{"formula": "aqueous-phase [Co(C₂H₃N)(H₂O)₅]2+", "case": "octahedral, quartet, ligand bound by 1 N; ligand, in any protonation state: acetonitrile", "xc": "B3LYP-D4/C-PCM with no outer waters", "Co–N(ligand) distance [Å]": 2.078, "min. Co–water bond length [Å]": 2.114, "Co–H2O bond length (max) [Å]": 2.133}